First-principles data

diamond cubic Si, Co–Ge defect pair (Co_i–Ge_Si), charge +1, spin 1, about C2v symmetry, nucleus: Si with 4 Si at 2.36 to 2.39 Å and 1 Co at 2.73 Å, 2.73 Å from the atom with the most spin
functional: DD-PBE0 on HSE06 geometries
remark: the isotropic part lacks core polarization
isotropic ²⁹Si hyperfine parameter A_iso: -7.49 MHz
anisotropic ²⁹Si hyperfine constant b (A∥ = a + 2b): 0.93 MHz

bare Ru(0001), reaction MoCl5 → MoCl4* + Cl* at a full inhibitor layer of 3-hexyne (bound by hexyne → C6H9* + ½ H2; 3.2 per nm²), less one molecule per cell,, 1.57 nm² cell, gas at 10 Pa
functional: transition-state theory on optB88-vdW//r²SCAN+rVV10
remark: not checked against measurements; an unconfirmed saddle; its electronic state is in doubt; with estimated vibrations
log₁₀ of the net reaction rate per surface site (s⁻¹) at 250 °C, side reactions ignored: 4.1
log₁₀ of the net reaction rate per surface site (s⁻¹) at 400 °C, side reactions ignored: 4.1
log₁₀ of the net reaction rate per surface site (s⁻¹) at 550 °C, side reactions ignored: 4.0

hydroxylated α-cristobalite SiO2(101) (single silanols, 4.9 OH/nm²), Hf atom (in C13H17HfO; bonded to O and 10 C, and to O of the surface) of the adsorbed product of the step O-H* + Hf(MeCp)2Me(OMe) → O-Hf(MeCp)2(OMe)* + CH4, coverage 0.61 per nm²
functional: r²SCAN ΔSCF on r²SCAN+rVV10 geometries
remark: not checked against measurements; the product may have lower forms; less sure for a transition metal in a compound
core-level Hf 4f7/2 binding-energy shift (relative to Hf bonded to O and 11 C in gaseous Hf(MeCp)2Me(OMe)): 1.04 eV
initial-state part of the Hf 4f7/2 shift (relative to Hf bonded to O and 11 C in gaseous Hf(MeCp)2Me(OMe)): 1.57 eV
final-state (screening) part of the Hf 4f7/2 shift (relative to Hf bonded to O and 11 C in gaseous Hf(MeCp)2Me(OMe)): -0.53 eV

reaction Rh(cyclo[CH2CHCHCHCHCH])(EtCp)* → Rh(EtCp)* + cyclo[CH2CHCHCHCHCH]* on Rh(211)
functional: optB88-vdW//rev-vdW-DF2
remark: this method puts whole depositions too far uphill; a bond is so stretched that an adsorbate may be little more than its pieces
reaction energy for separately adsorbed reactants and products: -0.45 eV

unsupported (110) nanosheet comprising 4 cationic layers of t-Hf0.5Zr0.5O2 (P42/nmc), indexed on a 3.6 × 3.6 × 5.2 Å cell, Hf and Zr in alternate planes, with 2 × (O replaced by 2 F) on each face per 26 Å² cell
functional: HSE06 on r²SCAN+rVV10 geometries
remark: not checked against measurements
polymorph energy of the bulk from which the slab was cut, measured from the monoclinic (P21/c) bulk: 124.8 meV per cation

gas-phase dissociative ionization e⁻ + Ge(NMe2)3 → Ge(NMe2)2 + NMe2⁺ + 2 e⁻
functional: ωB97M-V//ωB97X-D3(BJ)
remark: not checked against measurements; a ground state's spin is unsure; the ion is taken intact, though it has a lower isomer
thermochemical threshold at 0 K: 9.81 eV

one Mn atom on free-standing pristine monolayer GaS, where it lands
functional: r²SCAN+rVV10
atoms-in-molecules (AIM) charge on Mn: 0.61 e
atomic moment of manganese by Hirshfeld analysis: 5.27 Bohr magnetons
M_tot: 5 Bohr magnetons
shortest Mn-S distance: 2.68 Å

Σ57 (227)[1-10] symmetric tilt grain boundary in CsCl-type RhAl
functional: r2SCAN meta-GGA
remark: not checked against measurements
EGB: 1.561 J m-2
interfacial excess volume per unit area: 0.43 Å

HfO2:Eu (6.25 cat%) in the monoclinic P21/c phase with compensating V_O on 1.56% of sites, stress-free, one quasi-random Hf30Eu2O63 cell
functional: DFT-LDA
orientationally averaged static dielectric constant, clamped cell: 17.3
smallest eigenvalue of the static εr tensor at zero strain change: 14.5
intermediate principal static κ at fixed strain: 17.8
highest principal static relative permittivity at constant strain: 19.6

V3B2 (P4/mbm), (110) top surface, current in that plane and perpendicular to [001], single crystal with fully diffuse surfaces
functional: r²SCAN + a Boltzmann size-effect model
remark: not checked against measurements; its bulk resistivity comes from a calculation that missed its lab check
resistivity at 295 K for a film thickness of 5 nm: 23.6 micro-ohm cm
resistivity at 295 K for a film thickness of 10 nm: 17.9 micro-ohm cm
resistivity at 295 K for a film thickness of 20 nm: 14.8 micro-ohm cm

clean C54-TiSi2(001) surface, reaction MoCl5 → MoCl4* + Cl* at a full inhibitor layer of butanal (bound by butanal → C4H7O* + H*; 3.8 per nm²), less one molecule per cell,, 1.57 nm² cell
functional: rev-vdW-DF2//r²SCAN+rVV10
remark: not checked against measurements; an unconfirmed saddle; other bonds change too; the inhibitors move aside, over an unknown barrier; the slab has a lower form
apparent activation energy relative to the separated reactants: -3.16 eV
change in transition-state energy on inhibition, inhibited minus uninhibited, most favourable site on each surface: 3.64 eV

corundum (Al2O3), H–C defect pair (H_i–C_O), charge +3, C1 symmetry, local vibrational mode: the 3rd highest of 4, a bend or wag of H across its bond to C
functional: r2SCAN meta-GGA
ν_harm: 1268 1/cm

Zr2Ga (I4/mcm), r2SCAN structure
functional: PBEsol + Boltzmann transport with a constant mean free path
remark: the same calculation in r2SCAN missed its lab check
effective carrier density derived from the magnitude of the averaged Hall coefficient at 295 K: 2.79 ×10²² cm⁻³
μH/λ at 295 K (mean free path λ in nm): 1.84 cm²/(V s)

InGaZnO4 in the amorphous state, In atom (bonded to 5 O and 1 H; to 5 O without the defect; 2.16 Å from the defect) at interstitial H (charge -1; as H on metal; nearest metals Zn at 1.7 Å, Zn at 1.8 Å, In at 2.2 Å, Zn at 2.5 Å and In at 3.2 Å)
functional: r2SCAN meta-GGA
remark: such values missed their lab check, which had only other elements; a learned potential made the glass; usually not the lowest form at this charge
¹¹⁵In quadrupole coupling C_Q (eQV_zz/h): 226 MHz
quadrupolar asymmetry parameter ηQ: 0.34

amorphous ternary oxide containing gallium and zinc in a mole ratio of 1 to 1, 36 Zn atoms, defect-free, quenched sample 1
functional: HSE06 on r²SCAN geometries
remark: such values missed their lab check; a learned potential made the glass
⁶⁷Zn C_Q magnitude averaged over all sites: 20.5 MHz
average absolute nuclear quadrupole coupling constant (C_Q) of ⁶⁷Zn for the 29 sites with 4-fold oxygen coordination: 21.7 MHz
average absolute nuclear quadrupole coupling constant (C_Q) of ⁶⁷Zn for the 7 sites with 5-fold oxygen coordination: 15.6 MHz

bare TiN(100) slab, reaction [C6H6N]* + Zr(NMe2)4 → NMe2* + [C6H6N]Zr(NMe2)3* (Zr(NMe2)4 = tetrakis(dimethylamido)zirconium) at a full inhibitor layer of aniline (bound by aniline → C6H6N* + ½ H2; 4.5 per nm²), less one molecule per cell,, 1.78 nm² cell, gas at 10 Pa
functional: transition-state theory on r²SCAN+rVV10
remark: not checked against measurements; a product has no bond to the surface, and might desorb; an unconfirmed saddle; other bonds change too; the product can fall back, so it assumes a further step that takes 1 s; with estimated vibrations
log₁₀ of the net reaction rate per surface site (s⁻¹) at 150 °C, side reactions ignored: -19.4
log₁₀ of the net reaction rate per surface site (s⁻¹) at 250 °C, side reactions ignored: -19.7
log₁₀ of the net reaction rate per surface site (s⁻¹) at 350 °C, side reactions ignored: -19.8

perovskite (SrTiO3)_4 cell with Mg occupying 1 and Ta occupying 2 of the Ti positions, lowest arrangement found, stress-free, space group P1
functional: DFT (PBEsol)
remark: not checked against measurements
lowest optical phonon frequency at q = 0 (20-atom cell, no non-analytic correction): 20 1/cm
maximum optical phonon frequency at Γ (20-atom cell, LO–TO splitting neglected): 833 1/cm

beta-Si3N4 (P63/m), Mg on Si's site next to interstitial O, in its lowest form at each charge
functional: r2SCAN meta-GGA
remark: not checked against measurements
algebraically smallest eigenvalue of Pij, the elastic dipole tensor, in the -2 charge state with EF at the valence-band edge (positive if the crystal expands): 7.1 eV
intermediate principal value of the force dipole tensor (elastic dipole, positive for dilation of the crystal) in the -2 charge state, EF at the valence band top: 20.4 eV
largest principal value of the elastic dipole tensor in charge state -2 with the Fermi level at the VBM (positive for lattice expansion): 26.8 eV

Si DB with Si_2O backbonding near the Al2O3/Si(001) interface, 0.6 Å into the Si from interface 2, the lower (001) face of Si against Al2O3, total charge +1, reaction: Si-H + H in a bond of the channel → bare Si + H2
functional: r2SCAN meta-GGA
remark: one path at one site in one model; the same calculation in HSE06 missed its lab check
initial-state energy relative to the isolated neutral dangling bond, gas-phase H2 and a hole at the Si valence-band maximum: -0.16 eV
transition-state energy relative to the isolated neutral dangling bond, gas-phase H2 and a hole at the Si valence-band maximum: 0.83 eV
product-state energy referenced to the neutral dangling bond alone, gaseous H2 and a hole at the valence band edge of Si: -0.03 eV

NH2 on amorphous HfO2 with 6.7 OH/nm², coverage 0.84 per nm², reacted: NH3 (with H from the surface, on Hf)
functional: ωB97M-V//r²SCAN+rVV10
remark: not checked against measurements; one small patch, and a learned potential made the glass; other products may be lower
reactive adsorption energy from the gas (negative if exothermic): -0.84 eV

the gas-phase dissociative ionization e⁻ + AlMe2(NCO) → AlMe(NCO)⁺ + CH3 + 2 e⁻
functional: CCSD(T)//ωB97X-D3(BJ)
remark: not checked against measurements
thermochemical threshold at 0 K: 10.42 eV

Re (P63/mmc), Sc on Re's site at the I2 stacking fault on (0001)
functional: PBEsol on r²SCAN geometries
remark: not checked against measurements
ΔE_seg (site adjacent to the fault plane, nearest position, negative = segregation favored): -0.627 eV

gaseous tris(tert-butyl)aluminium (Al(tBu)3), Al atom (bonded to 3 C), isolated molecule
functional: PBEsol ΔSCF on r²SCAN+rVV10 geometries
remark: its lab check passed, but lacked some of these elements
EB(Al 2p3/2) − EB(Al 2p3/2 of Al bonded to 3 Cl in gas-phase AlCl3): -3.75 eV

reaction Al(acac)(CH3)2* → Al(acac)(CH3)* + CH3* on Mo(321), acac: acetylacetonate
functional: rev-vdW-DF2
remark: this method missed its lab check; a stray imaginary mode, so a lower structure may lie near; the barrier may be far too high, as the path may not begin at the reactant's lowest pose; no saddle was found on the path
top of the proposed energy profile, referenced to the adsorbed reactant: 0.67 eV
energy of the highest point on the proposed path relative to the gas-phase reactant: -2.92 eV

XeF2 adsorbed on bare Ni(111), coverage 1.20 per nm², reacted: split into Xe (unbound) and 2 × F (on Ni), 2 Xe-F bonds opened
functional: r²SCAN+rVV10
nonlocal dispersion component of E_ads: -0.33 eV

the product complex of the gas-phase protolysis Hf(N(CH3)2)4 + HCl → Hf(N(CH3)2)3Cl + HN(CH3)2, singlet
functional: ωB97X-D3(BJ)
hafnium–nitrogen distance for the bond that the reaction cleaves: 2.50 Å
Hf-N Mayer bond order (bond broken by the reaction): 0.29
hydrogen–chlorine distance for the bond that the reaction cleaves: 3.01 Å
H-Cl Mayer bond order (bond broken by the reaction): 0.00
Hf-Cl internuclear distance for the bond formed in going from reactants to products: 2.44 Å
Hf-Cl MBO (bond formed on reaction): 0.94

aqueous conversion of [MoO2(C6H6O7)(OH)]⁻ (distorted octahedral, singlet, ligand bound by 1 alcohol O and 2 carboxyl O, protonated at carboxyl O ×2) to [MoO2(C6H6O7)(OH)]⁻ (trigonal bipyramidal, singlet, ligand bound by 1 alcohol O and 1 carboxyl O, protonated at carboxyl O ×2), ligand, in any protonation state: citrate
functional: ωB97M-V/SMD//B3LYP-D4 with no outer waters
remark: not checked against measurements
change in standard Gibbs free energy at 25 °C: 15.7 kJ/mol

gaseous B(SH)3, name: tris(sulfanyl)borane
functional: ωB97M-V//ωB97X-D3(BJ)
remark: not checked against measurements; the ion is at best metastable
adiabatic electron affinity EA_ad: -0.16 eV
anion vertical detachment energy: 0.87 eV

A-type La2O3, Ni interstitial
functional: r²SCAN with HSE06 band edges
remark: a lower state may be missing; a further charge may be stable
minimum stable charge state: -2 e

clean W(110), inhibitor layer of hexamethyldisilazane (bound by SiMe3(NHSiMe3) → Si2C6H18N* + ½ H2), 1.48 nm² cell
functional: optB88-vdW//r²SCAN+rVV10
remark: r2SCAN+rVV10 missed its lab check on layers' densities and losses; a molecule has in effect broken
reaction energy per added molecule from 1.3 to 2 per nm²: -1.24 eV

zinc-blende InP (F-43m), B on In's site, charge 0, Td symmetry
functional: PBEsol at r²SCAN's lattice
average B–P bond length (4 bonds of the defect B, 64-site supercell, single k-point): 2.092 Å

amorphous In-Ga-Zn oxide (In:Ga:Zn = 1:3:6), O atom (bonded to 1 In, 1 Ga and 2 Zn; 3.07 Å from the defect) at interstitial H (charge -1; as H on metal; nearest metals Ga at 1.6 Å, Ga at 2.3 Å, Zn at 2.6 Å, Zn at 3.1 Å and Zn at 3.3 Å)
functional: HSE06 on r²SCAN geometries
remark: such values missed their lab check; a learned potential made the glass; usually not the lowest form at this charge; the sign means little, as η is near 1
¹⁷O C_Q: -2.77 MHz